Calculated properties

trigonal ScHf2B6 in P-31m, W substituting for Hf (WHf), sublattice concentration 1/12 by LDA -> density of states within about 0.4 eV of the Fermi level 0.138 states/eV per atom
VNi2Al3 in P4/mmm, neutral Al vacancy (14-fold site), 24-atom cell by vdW-DF2 -> density of states within about 0.4 eV of the Fermi level 0.615 states/eV per atom
orthorhombic TiWB2 in Amm2, neutral W on the Ti site (WTi), simulation box of 28 atoms by optB88-vdW -> density of states within about 0.4 eV of the Fermi level 0.281 states/eV per atom
TaWS3Te, Sb substituting for Te (SbTe) in a sheet, sublattice concentration 1/6 by r2SCAN -> density of states within about 0.4 eV of the Fermi level 0.439 states/eV per atom
rhombohedral Co4Pd8NiPt3 in R3m by PBEsol -> density of states within about 0.4 eV of the Fermi level 1.197 states/eV per atom, spin polarisation near the Fermi level -39.88 %, largest spin moment on one atom 1.971 μB
Sr2Zn3Ga5 in P-4m2, neutral H interstitial, 30-atom cell by PBEsol (remark: doubtful) -> density of states within about 0.4 eV of the Fermi level 0.294 states/eV per atom
tetragonal Ca2Pt4NiGe3 in P-4m2 by r2SCAN+SOC -> density of states within about 0.4 eV of the Fermi level 0.607 states/eV per atom
InAl5N4P2 in Cm, Fe substituting for Al (site 3 of 5), 1 in 15 by r2SCAN -> density of states within about 0.4 eV of the Fermi level 0.080 states/eV per atom, spin polarisation near the Fermi level -34.64 %, net spin moment of the cell 3.573 μB, largest spin moment on one atom 3.312 μB
tetragonal Ni2InO4 in I41/amd by HSE06 (remark: doubtful: the cells may be in different spin or electronic states, so their differences needn't come from the stated change) -> density of states within about 0.4 eV of the Fermi level 0.183 states/eV per atom
orthorhombic Zr4PtGa3 in Pmm2, Au substituting for Pt (AuPt), sublattice concentration 1/4 by r2SCAN -> density of states within about 0.4 eV of the Fermi level 0.639 states/eV per atom
monoclinic YScTe4 in C2/c by PBEsol -> density of states within about 0.4 eV of the Fermi level 0.378 states/eV per atom, energy of mixing from ScTe2 and YTe2 in the Immm structure 11.30 meV/atom
rhombohedral Sc2GeTe in R-3m, neutral Sc on the Ge site (ScGe), simulation box of 28 atoms by r2SCAN+rVV10 -> density of states within about 0.4 eV of the Fermi level 0.484 states/eV per atom
hexagonal Ta2WMoS8 in P-6m2, Sb substituting for S (SbS) (site 2 of 4), Sb doping level: 12.5% by rev-vdW-DF2 -> density of states within about 0.4 eV of the Fermi level 0.483 states/eV per atom
Au3Ag7In2 in P2/m by HISS -> density of states within about 0.4 eV of the Fermi level 0.253 states/eV per atom
NbSe2 in P63/mmc, W substituting for Nb (site 1 of 2), 6.25% W by rVV10 -> density of states within about 0.4 eV of the Fermi level 0.645 states/eV per atom
monoclinic Sc3TaNb2C6 in C2/m by vdW-DF2 -> density of states within about 0.4 eV of the Fermi level 0.164 states/eV per atom
tetragonal CaIn2Ga2 in I4/mmm, neutral In on the Ga site (InGa), simulation box of 25 atoms by PBEsol -> density of states within about 0.4 eV of the Fermi level 0.308 states/eV per atom
monoclinic Ta2W3S5Se5 in Cm by vdW-DF-cx -> density of states within about 0.4 eV of the Fermi level 0.252 states/eV per atom
rhombohedral V3FeGaSe8 in R3m, neutral Se monovacancy (v_{Se}) (next to 3 V), simulation box of 26 atoms by r2SCAN -> density of states within about 0.4 eV of the Fermi level 0.367 states/eV per atom, spin polarisation near the Fermi level 44.54 %, net spin moment of the cell 14 μB, largest spin moment on one atom 3.114 μB
orthorhombic IrIn2O6 in Pnnm, neutral interstitial F atom (F_{i}), simulation box of 36 atoms by r2SCAN -> density of states within about 0.4 eV of the Fermi level 0.491 states/eV per atom
rhombohedral Ge7Si4C3 in R3m, neutral Si monovacancy (VSi) (site 4 of 4), simulation box of 42 atoms by GFN1-xTB (tight binding) -> density of states within about 0.4 eV of the Fermi level 0.141 states/eV per atom
NbWMn4 in F-43m by HSE06 -> density of states within about 0.4 eV of the Fermi level 0.606 states/eV per atom, spin polarisation near the Fermi level -11.14 %, largest spin moment on one atom 2.674 μB
orthorhombic TaNb3Ir5 in Imm2 by PBEsol -> density of states within about 0.4 eV of the Fermi level 0.695 states/eV per atom, energy of mixing from Ta4Ir5 and Nb4Ir5 in the I4/mmm structure -0.476 meV/atom
tetragonal Ta4Mo5 in I4/mmm by LDA -> density of states within about 0.4 eV of the Fermi level 0.683 states/eV per atom